Computed values

## Nb adatom on Au(111)
r2SCAN+rVV10 results
distance to the nearest Au atom (at the easiest hop's saddle): 2.59 Å
height above the clean surface's outermost atom (at the easiest hop's saddle): 1.85 Å
Bader charge (at the easiest hop's saddle): 1.07 e
magnitude of its Hirshfeld spin moment (at the easiest hop's saddle): 2.48 μB